DFT results

We ran DFT (r2SCAN) on Y2CuHfO6 (P21/c) and found that its largest atomic magnetic moment is 0.55 μB, its saturation magnetic polarisation Js is 0.00 T and its lowest energy among non-FM spin configurations, referenced to FM is -115 meV per magnetic atom.